Calculated properties

rutile TiO2 in P42/mnm, vacancy of O, charge 0, spin 1, about C1 symmetry, nucleus: Ti with 6 O at 2.00 to 2.03 Å, with the most spin by HSE06 -> ∫(ρ↑ − ρ↓) dV over the atom's Voronoi cell 0.721 electrons, l = 0 projected spin population in the atom's PAW sphere 0.006 electrons, site-projected net spin of p character (PAW sphere) 0.006 electrons, d-orbital spin population in the atom's PAW sphere 0.701 electrons
self-trapped holes (a peroxide at charge +2) in amorphous In-Ga oxide (In:Ga = 1:5), on atoms within a few Å of an O site at the top of the valence band, originally bonded to Ga at 1.82 Å, Ga at 2.07 Å, In at 2.08 Å by HSE06 (remark: a learned potential made the glass; not checked against measurements, and a related check on crystals missed; one site in one model) -> trap depth Ec − Et (0/2+) 2.33 eV, trap level Et − Ev (0/2+) 0.86 eV
the gas-phase reaction SiH2I2 → SiH2I + I by ωB97M(2)//PBE0-D3(BJ) -> BDE at 298 K 302.0 kJ mol⁻¹
alpha-cristobalite SiO2 (101) surface, single silanol coverage 4.9 /nm², reaction O-Hf(NEtMe)3* + HCOOH → O-Hf(NEtMe)2(O2CH)* + HNEtMe (co-reactant's ligand exchange; following O-H* + Hf(NEtMe)4 → O-Hf(NEtMe)3* + HNEtMe; the grafted Hf is bonded to one O and one OH of the surface), 1.63 nm² cell by r2SCAN+rVV10 (remark: this method missed its lab check on barriers; a higher saddle may lie on the way; a lower path may exist; the saddle may be that of another motion) -> activation energy with respect to the adsorbed reactant 0.54 eV, apparent barrier referenced to separated reactants -0.25 eV
SiHCl adsorbed on the W(110) surface by rev-vdW-DF2 (remark: this method missed its lab check; some starts fell apart, so it may be short-lived) -> ΔE_form with SiH4, HCl and H2 gases as the energy reference -2.82 eV
anatase TiO2:Y,Mo (2 Y and 1 Mo at Ti sites, 8-formula-unit cell), lowest arrangement found, stress-free by LDA (remark: the same calculation in r2SCAN+rVV10 missed its lab check; the anatase cell is partly reconstructed; these methods wrongly put other TiO2 phases below rutile) -> energy relative to rutile -95.3 meV per formula unit
surface reaction AlClF_ads → AlCl_ads + F_ads on CoAl(110), Al/Co termination by RPBE//rev-vdW-DF2 (remark: this method puts whole depositions too far uphill) -> reaction energy relative to isolated adsorbed species, without coadsorbate interactions 0.53 eV
bare MgO(100) surface, C atom (in CHO2; bonded to H and 2 O) of reacted HCOOH (split into CHO2 (on Mg) and H (on O)), coverage 0.71 per nm² by r2SCAN ΔSCF on r2SCAN+rVV10 geometries (remark: other products may be lower; less sure, as electrons probably drifted into a level that the hole pulls down) -> C 1s core ionization energy (relative to the vacuum level of the surface with no adsorbate, calibrated using one experimental peak) 292.79 eV
Si(CH3)3(OCH3) + C6H5OH → Si(CH3)3(OC6H5) + CH3OH transition state (gas phase), singlet path; second reactant: a molecular model of a phenolic hydroxyl; surface modeled: an oxidised carbon mask, or a resist by ωB97X-D3(BJ) -> H-O distance (forming bond) 1.03 Å, H–O Mayer bond order (forming bond) 0.75
P solute at the bcc Mo Σ17(530)[001] STGB, interstitial, 3.46 solute atoms per nm² by LAK + Landauer transport (remark: the same calculation in r2SCAN missed its lab check on pure metals' clean boundaries; the solute changed the boundary's structure; may not be converged) -> increase in resistance-area product over the clean boundary 0.083 fΩ m², Sharvin-corrected specific resistance 1.02 fΩ m², mean probability of electron backscattering at the interface 54.1 %, Landauer conductance divided by cross-sectional area 0.5307 ×10¹⁵ S/m²
isolated slab with 5 metal-atom layers built from bulk antipolar Pbca ZrO2 in the (211) orientation, indexed on a 10.1 × 5.3 × 5.1 Å cell, at +3% biaxial strain, bare by PBEsol on r2SCAN+rVV10 geometries (remark: not checked against measurements) -> surface energy (mean of both faces, relative to the equally strained crystal) 1.2 J m-2, energy with respect to strain-free monoclinic bulk (P21/c) 476.7 meV per cation, E_rel of the parent bulk at equal strain (ref. unstrained bulk m-phase, P21/c) 115.9 meV per cation, absolute difference in E_vac between the top and bottom surfaces 0.00 eV
Se-site H in free-standing 1T-HfSe2 single layer by HSE06 -> stable defect charge q (EF = midgap) 1 e, upper limit of the stable charge-state range 1 e, lowest thermodynamically stable charge state 0.00 e
amorphous In-Zn oxide (In:Zn = 1:5), interstitial H (charge 0; as H on metal; nearest metals Zn at 1.7 Å, Zn at 1.8 Å, Zn at 2.1 Å, Zn at 3.0 Å and Zn at 3.1 Å) by LAK on r2SCAN geometries (remark: not checked against measurements; a learned potential made the glass; the structure isn't a minimum in HSE06; this form is never the stable one in HSE06) -> standard deviation of the full EPR spectrum due to In, Ga and H hyperfine splittings 7.9 mT, rms width of the whole ESR spectrum from In, Ga and H hyperfine coupling with the dominant nucleus omitted 2.2 mT, fractional spin participation ratio in a supercell of approximately 150 atoms 0.086
gaseous MoFCl4 by PBE0-D3(BJ) -> permanent dipole moment 0.58 D, HOMO level -7.87 eV, calculated HOMO-LUMO energy gap 2.70 eV, zero-point correction 20.5 kJ mol⁻¹, S°(298 K) 397 J/(mol K), harmonic wavenumber of the most intense infrared absorption 404 cm-1
reaction Ti(N(CH3)2)2Cl2(g) + 3 SiH4(g) → TiSi2(s) + 2 CH3NCH2(g) + SiCl2(g) + 7 H2(g) by optB88-vdW//rev-vdW-DF2 (remark: this method missed its lab check, putting depositions too far uphill) -> reaction energy (electronic) 4.42 eV, reaction Gibbs energy at 200 °C with all gaseous species at partial pressures of 1 bar 0.38 eV, reaction Gibbs energy at 300 °C with all gaseous species at partial pressures of 1 bar -0.34 eV, reaction Gibbs energy at 400 °C with all gaseous species at partial pressures of 1 bar -1.08 eV
amorphous InGaZnO4 (cooled at 3 K/ps), In atom (neighbours O at 2.09, 2.13, 2.15, 2.24, 2.25 and 2.26 Å; nearest metal Ga at 2.89 Å; 2.22 Å from the defect) at an O vacancy (charge +2; the missing O was bonded to 3 In; nearest metals In at 2.2 Å, In at 2.3 Å, In at 2.4 Å, Zn at 2.8 Å and Ga at 3.4 Å) by HSE06 on r2SCAN geometries (remark: such values missed their lab check, which had only other elements; a learned potential made the glass; includes a lasting rearrangement of the glass; the sign means little, as η is near 1) -> ¹¹⁵In nuclear quadrupole coupling constant (C_Q) -207 MHz, quadrupolar asymmetry 0.91